Q: What does r²SCAN shifted to the HSE06 gap give for RuAgF6 [#216]?
A: The long-wavelength index of refraction is 1.74, the ion-clamped dielectric constant is 3.02, the n(589 nm) is 1.80, the V-number is 13, the absorption threshold for vertical transitions at α = 1 μm⁻¹ is 3.17 eV and the calculated blueshift of the absorption onset from the bandgap is 0.12 eV.

Q: What does r²SCAN+rVV10 shifted to the HSE06 gap give for CdSeHBr [#12]?
A: The long-wavelength index of refraction is 1.99, the ion-clamped dielectric constant is 3.97, the n(589 nm) is 2.07, the birefringence in the long-wavelength limit is 0.096, the birefringence Δn at 589 nm is 0.146 and the V-number is 16.

Q: What does r²SCAN+rVV10 shifted to the HSE06 gap give for UBi3Tl3S8 [#166]?
A: The long-wavelength index of refraction is 3.02, the ion-clamped dielectric constant is 9.12, the n(589 nm) is 3.49, the birefringence in the long-wavelength limit is 0.045, the birefringence Δn at 589 nm is 0.065 and the absorption threshold for vertical transitions at α = 1 μm⁻¹ is 2.04 eV.

Q: What does r²SCAN+U shifted to the HSE06 gap give for MoInSrF6 [#163]?
A: The long-wavelength index of refraction is 1.66, the ion-clamped dielectric constant is 2.77, the n(589 nm) is 1.71, the birefringence in the long-wavelength limit is 0.006, the birefringence Δn at 589 nm is 0.005 and the V-number is 19.

Task: estimate the r²SCAN shifted to the HSE06 gap result for Mo2InKO8 [#62].
Answer: long-wavelength index of refraction 1.90, ion-clamped dielectric constant 3.61, n(589 nm) 1.94, birefringence in the long-wavelength limit 0.039, birefringence Δn at 589 nm 0.041 and V-number 31

Task: estimate the r²SCAN+rVV10 shifted to the HSE06 gap result for CuLaBaTe2Se [#63].
Answer: long-wavelength index of refraction 2.75, ion-clamped dielectric constant 7.55, n(589 nm) 3.16, birefringence in the long-wavelength limit 0.035, birefringence Δn at 589 nm 0.128 and absorption threshold for vertical transitions at α = 1 μm⁻¹ 2.06 eV

Q: What does r²SCAN+rVV10 shifted to the HSE06 gap give for BaZnSnS4 [Fdd2]?
A: The long-wavelength index of refraction is 2.24, the ion-clamped dielectric constant is 5.02, the n(589 nm) is 2.35, the birefringence in the long-wavelength limit is 0.142, the birefringence Δn at 589 nm is 0.171 and the V-number is 16.

Task: estimate the r²SCAN shifted to the HSE06 gap result for AgAs2O6 [C2/c].
Answer: long-wavelength index of refraction 2.05, ion-clamped dielectric constant 4.20, n(589 nm) 2.67, birefringence in the long-wavelength limit 0.109, birefringence Δn at 589 nm 0.290 and absorption threshold for vertical transitions at α = 1 μm⁻¹ 1.97 eV

Task: estimate the r²SCAN+rVV10 shifted to the HSE06 gap result for C9H14O3 [#2].
Answer: long-wavelength index of refraction 1.65, ion-clamped dielectric constant 2.72, n(589 nm) 1.68, birefringence in the long-wavelength limit 0.140, birefringence Δn at 589 nm 0.155 and V-number 28

Q: What does r²SCAN+rVV10 shifted to the HSE06 gap give for Cs2PtP2 [Cmcm]?
A: The long-wavelength index of refraction is 2.68, the ion-clamped dielectric constant is 7.19, the n(589 nm) is 3.53, the birefringence in the long-wavelength limit is 0.482, the birefringence Δn at 589 nm is 1.361 and the absorption threshold for vertical transitions at α = 1 μm⁻¹ is 1.98 eV.

Task: estimate the r²SCAN shifted to the HSE06 gap result for CaYCuS3 [Cmcm].
Answer: long-wavelength index of refraction 2.46, ion-clamped dielectric constant 6.03, n(589 nm) 2.61, birefringence in the long-wavelength limit 0.067, birefringence Δn at 589 nm 0.068 and absorption threshold for vertical transitions at α = 1 μm⁻¹ 2.88 eV

Q: What does r²SCAN shifted to the HSE06 gap give for Li4Pu3AsS8 [R-3m]?
A: The long-wavelength index of refraction is 2.63, the ion-clamped dielectric constant is 6.90, the n(589 nm) is 2.96, the birefringence in the long-wavelength limit is 0.298, the birefringence Δn at 589 nm is 0.510 and the absorption threshold for vertical transitions at α = 1 μm⁻¹ is 2.25 eV.

Q: What does r²SCAN shifted to the HSE06 gap give for PmBi2PuO8 [C2/m]?
A: The long-wavelength index of refraction is 2.27, the ion-clamped dielectric constant is 5.15, the n(589 nm) is 2.50, the birefringence in the long-wavelength limit is 0.183, the birefringence Δn at 589 nm is 0.312 and the absorption threshold for vertical transitions at α = 1 μm⁻¹ is 2.28 eV.

Q: What does r²SCAN shifted to the HSE06 gap with spin–orbit coupling give for SnBa3S4 [#221]?
A: The long-wavelength index of refraction is 2.74, the ion-clamped dielectric constant is 7.52, the n(589 nm) is 3.33, the absorption threshold for vertical transitions at α = 1 μm⁻¹ is 1.26 eV, the calculated blueshift of the absorption onset from the bandgap is 0.18 eV and the absorption threshold for vertical transitions at α = 10 μm⁻¹ is 1.93 eV.

Q: What does r²SCAN shifted to the HSE06 gap give for AuSrLiS2 [#13]?
A: The long-wavelength index of refraction is 2.30, the ion-clamped dielectric constant is 5.30, the n(589 nm) is 2.43, the birefringence in the long-wavelength limit is 0.202, the birefringence Δn at 589 nm is 0.230 and the V-number is 13.

Task: estimate the r²SCAN shifted to the HSE06 gap result for Ag3PS4 [#31].
Answer: long-wavelength index of refraction 2.48, ion-clamped dielectric constant 6.17, n(589 nm) 2.65, birefringence in the long-wavelength limit 0.049, birefringence Δn at 589 nm 0.045 and absorption threshold for vertical transitions at α = 1 μm⁻¹ 2.68 eV

Task: estimate the r²SCAN+rVV10 shifted to the HSE06 gap result for TiCsSbO4 [#11].
Answer: long-wavelength index of refraction 1.93, ion-clamped dielectric constant 3.74, n(589 nm) 1.99, birefringence in the long-wavelength limit 0.098, birefringence Δn at 589 nm 0.113 and V-number 23

Q: What does r²SCAN+rVV10 shifted to the HSE06 gap give for Li2PbSnCl8 [P-1]?
A: The long-wavelength index of refraction is 1.85, the ion-clamped dielectric constant is 3.44, the n(589 nm) is 1.90, the birefringence in the long-wavelength limit is 0.077, the birefringence Δn at 589 nm is 0.087 and the V-number is 25.

Task: estimate the r²SCAN shifted to the HSE06 gap result for GaZnLiF6 [#102].
Answer: long-wavelength index of refraction 1.46, ion-clamped dielectric constant 2.12, n(589 nm) 1.46, birefringence in the long-wavelength limit 0.021, birefringence Δn at 589 nm 0.022 and V-number 100

Q: What does r²SCAN shifted to the HSE06 gap give for HgCu2GeTeS3 [#8]?
A: The long-wavelength index of refraction is 3.17, the ion-clamped dielectric constant is 10.1, the n(589 nm) is 3.40, the birefringence in the long-wavelength limit is 0.154, the birefringence Δn at 589 nm is 0.479 and the absorption threshold for vertical transitions at α = 1 μm⁻¹ is 0.88 eV.

Task: estimate the r²SCAN+rVV10 shifted to the HSE06 gap result for Y2PrCs3Se6 [#12].
Answer: long-wavelength index of refraction 2.27, ion-clamped dielectric constant 5.16, n(589 nm) 2.42, birefringence in the long-wavelength limit 0.074, birefringence Δn at 589 nm 0.104 and V-number 11

Q: What does r²SCAN shifted to the HSE06 gap give for AgLaCaF6 [#143]?
A: The long-wavelength index of refraction is 1.61, the ion-clamped dielectric constant is 2.59, the n(589 nm) is 1.62, the birefringence in the long-wavelength limit is 0.010, the birefringence Δn at 589 nm is 0.011 and the V-number is 74.

Task: estimate the r²SCAN shifted to the HSE06 gap result for ZrMg6S8 [#225].
Answer: long-wavelength index of refraction 2.34, ion-clamped dielectric constant 5.47, n(589 nm) 2.46, V-number 12, absorption threshold for vertical transitions at α = 1 μm⁻¹ 3.05 eV and calculated blueshift of the absorption onset from the bandgap 0.04 eV

Q: What does r²SCAN shifted to the HSE06 gap with spin–orbit coupling give for Ta2BiO6F [#74]?
A: The long-wavelength index of refraction is 2.18, the ion-clamped dielectric constant is 4.77, the n(589 nm) is 2.27, the birefringence in the long-wavelength limit is 0.058, the birefringence Δn at 589 nm is 0.070 and the V-number is 19.